Simulation summary

crystal; system; method; remark; result
amorphous In-Ga-Zn oxide (In:Ga:Zn = 2:2:1); "Ga atom (bonded to 5 O; 3.82 Å from the defect) at interstitial H (charge -1; as a hydroxyl; nearest metals Zn at 2.3 Å, Ga at 2.4 Å, Ga at 2.4 Å, In at 2.8 Å and In at 2.9 Å)"; HSE06 on r2SCAN geometries; "such values missed their lab check; a learned potential made the glass; it may ionize in a larger cell; metals trap two of the electrons, and in HSE06 such forms are almost never as stable as charge +1; the sign means little, as η is near 1"; quadrupole coupling C_Q of ⁷¹Ga -6.8 MHz
amorphous InGaZnO4; "Ga atom (bonded to 5 O; 3.38 Å from the defect) at an O vacancy holding two H (charge 0; as two H on metals; the missing O was bonded to 2 In and 1 Zn; nearest metals In at 2.0 Å, In at 2.4 Å, Zn at 3.2 Å, Ga at 3.3 Å and Ga at 3.6 Å)"; HSE06 on r2SCAN geometries; "such values missed their lab check; a learned potential made the glass; the sign means little, as η is near 1"; quadrupole coupling C_Q of ⁷¹Ga -18.4 MHz
amorphous indium gallium oxide with an atomic In:Ga ratio of 1:2; "Ga atom (bonded to 5 O; 3.99 Å from the defect) at an O vacancy holding one H (charge -1; as H on metal; the missing O was bonded to 4 In; nearest metals In at 2.0 Å, In at 2.1 Å, In at 2.2 Å, In at 2.8 Å and Ga at 3.3 Å)"; LAK on r2SCAN geometries; "such values missed their lab check; a learned potential made the glass; metals trap two of the electrons, and in HSE06 such forms are almost never as stable as charge +1"; quadrupole coupling C_Q of ⁷¹Ga -14.8 MHz
amorphous InGaZnO_x (In/Ga/Zn molar ratio 1/3/2); Ga atom (bonded to 4 O at 1.83 to 1.87 Å) (the lower in coupling of 2 such), defect-free, melt-quenched sample 5; r2SCAN meta-GGA; "such values missed their lab check; a learned potential made the glass"; "quadrupole coupling C_Q of ⁷¹Ga 10.3 MHz; field-gradient asymmetry η 0.77"
amorphous indium gallium oxide with an atomic In:Ga ratio of 1:1; "Ga atom (bonded to 4 O; 2.35 Å from the defect) at an O vacancy (charge +2; the missing O was bonded to 1 In and 2 Ga; nearest metals Ga at 2.3 Å, Ga at 2.3 Å, Ga at 2.6 Å, Ga at 2.8 Å and In at 3.1 Å)"; LAK on r2SCAN geometries; "such values missed their lab check; a learned potential made the glass"; quadrupole coupling C_Q of ⁷¹Ga 13.2 MHz
amorphous InGaZnO_x (In/Ga/Zn molar ratio 1/4/1); Ga atom (bonded to 4 O at 1.80 to 1.88 Å), defect-free, melt-quenched sample 1; r2SCAN with semicore states; "such values missed their lab check; a learned potential made the glass"; quadrupole coupling C_Q of ⁷¹Ga -19.3 MHz
amorphous InGaZnO_x (In/Ga/Zn molar ratio 1/1/4); "Ga atom (bonded to 4 O; 3.26 Å from the defect) at interstitial H (charge -1; as H on metal; nearest metals In at 1.8 Å, Ga at 2.4 Å, Zn at 2.6 Å, Zn at 2.7 Å and Ga at 3.3 Å)"; r2SCAN meta-GGA; "such values missed their lab check; a learned potential made the glass; usually not the lowest form at this charge"; "quadrupole coupling C_Q of ⁷¹Ga 13.6 MHz; field-gradient asymmetry η 0.53"
amorphous InGaZnO_x (In/Ga/Zn molar ratio 1/1/2); "Ga atom (bonded to 4 O; 3.62 Å from the defect) at interstitial H (charge +1; as a hydroxyl; nearest metals Ga at 2.4 Å, Zn at 2.5 Å, Ga at 3.2 Å, In at 3.3 Å and In at 3.6 Å)"; HSE06 on r2SCAN geometries; "such values missed their lab check; a learned potential made the glass"; quadrupole coupling C_Q of ⁷¹Ga -14.2 MHz